We ran r²SCAN on Nb4VGe3 [I4/mcm] and found that its ΔEf is -0.55 eV atom⁻¹.
We ran HSE06 on Mg2PdO4 [Cm] and found that its calculated band gap is 1.90 eV.